DFT results

gas-phase dissociative ionization e⁻ + BMe2(OSiH3) → BMe(OSiH3)⁺ + CH3 + 2 e⁻ by PBE0-D3(BJ)//ωB97X-D3(BJ) (remark: not checked against measurements) => thermochemical threshold at 0 K 9.85 eV
pristine am-InGaZnO4 surface, surface Ga atom (bonded to 4 O, and to Cl of the adsorbate; 2.1 Å below the adsorbate-free surface's top heavy atom) beside intact adsorbed HfCl4, adsorbate coverage of 0.86 per nm² by PBEsol ΔSCF on r2SCAN+rVV10 geometries (remark: its lab check passed, but had no case like this; one small patch, and a learned potential made the glass) => XPS chemical shift of Ga 2p3/2 from the substrate component 0.55 eV
(101)-oriented α-cristobalite SiO2 with a single-silanol surface concentration of 4.9 × 10¹⁴ cm⁻², C atom (in C2H6AlO; bonded to 2 H, C and Al) of the adsorbed product of the step O-AlEt2* + H2O → O-AlEt(OH)* + C2H6 (earlier: AlEt3 monomer binds at O-H and loses Et as C2H6), adsorbate coverage of 0.61 per nm² by PBEsol ΔSCF on r2SCAN+rVV10 geometries (remark: its lab check passed, but had no case like this; the product may have lower forms) => C 1s binding energy (referenced to the vacuum level of the adsorbate-free surface, calibrated to one measured line) 289.19 eV
Mo(110), with half a layer of O in threefold hollows (2×1), C atom (in C9H17N2Zr; bonded to H, 2 C and Zr; one of 5 alike) of reacted ZrCp(NMe2)3 (split into C9H17N2Zr (on Mo and O) and C2H6N (on Mo)), coverage 0.89 per nm² by RPBE ΔSCF on r2SCAN+rVV10 geometries (remark: not checked against measurements; other products may be lower) => core-level C 1s binding-energy shift (relative to C bonded to H, 2 C and Zr in gaseous ZrCp(NMe2)3, after adding the adsorbate-free surface's work function) 0.06 eV
reaction of adsorbed Ru(CH3)Cl3 with adsorbed H to form adsorbed RuCl3 and adsorbed CH4 on the Al-terminated (100) facet of RuAl by rev-vdW-DF2 (remark: this method missed its lab check) => E_TS − E_IS, with the reactants adsorbed separately as the initial state 0.71 eV
reaction Ir(Me-amd)(CO)2(g) → Ir(s) + CH3CHNCH3(g) + HCN(g) + 2 CO(g) + 1/2 H2(g), Me-amd: N,N'-dimethylacetamidinate by RPBE//rev-vdW-DF2 (remark: this method missed its lab check, putting depositions too far uphill) => reaction energy without zero-point or thermal corrections 2.75 eV, thermodynamic driving force as ΔG of reaction at 200 °C, each gas at 1 bar 0.03 eV, thermodynamic driving force as ΔG of reaction at 300 °C, each gas at 1 bar -0.46 eV, thermodynamic driving force as ΔG of reaction at 400 °C, each gas at 1 bar -0.95 eV
coherently strained In0.5Ga0.5As on InP(001), Ga atom (bonded to 4 As at 2.49 Å; 8.1 Å into the In0.5Ga0.5As from the interface) in a stack by PBEsol ΔSCF on HSE06 geometries (remark: atoms' shifts narrowly missed their lab check; one small model of the interface; the alloy is an ordered stand-in) => Ga 2p CLS vs. mean BE inside In0.5Ga0.5As 0.01 eV, Ga 2p core-level shift in the initial-state approximation, referenced to the mean line inside the In0.5Ga0.5As 0.01 eV, final-state term of ΔE_B(Ga 2p) relative to the mean line in the In0.5Ga0.5As interior 0.00 eV
one V atom on free-standing monolayer h-BN with a single B vacancy whose 3 rim atoms are replaced by O by RPBE on r2SCAN+rVV10 geometries (remark: not checked against measurements; assumes that the spin changes freely) => E_b for penetration through the sheet, from the landing site 1.60 eV
O monovacancy with additional H and F near the interface of amorphous InGaZnO4 capped with amorphous SiO2 (model 2), z = 6.6 Å into amorphous InGaZnO4, with z = 0 at interface 1 by HISS (remark: one site in one model; the glass itself may hold the carrier; the same calculation in HSE06 missed its lab check) => (+2/0) charge transition level above the a-InGaZnO4 VBM 3.53 eV
wurtzite Al0.83Sc0.17N alloyed with Y at 12.5% of the cation sites, σ = 0, single SQS configuration, Al34Sc8Y6N48 by r2SCAN+rVV10 => effective CN of Al 3.9, average bond length l_av of Al 1.911 Å, effective CN of Y 4.1, average bond length l_av of Y 2.209 Å, effective CN of Sc 3.9, average bond length l_av of Sc 2.080 Å
reaction H2* + O* → OH* + H* on Mo/Si-terminated tetragonal MoSi2(110) by harmonic transition-state theory on RPBE//rev-vdW-DF2 => lg(k_f/s⁻¹) at 200 °C, site-normalised, unit coverages 1.7, lg(k_f/s⁻¹) at 300 °C, site-normalised, unit coverages 3.6, lg(k_f/s⁻¹) at 400 °C, site-normalised, unit coverages 4.8, log10(k_rev/s⁻¹) at 300 °C, per site at unit coverages 8.5
baddeleyite-type hafnium oxide, Sn in an interstitial position, at the global minimum of its migration energy profile by PBEsol (remark: not checked against measurements) => relaxation volume in charge state 0 20.3 Å^3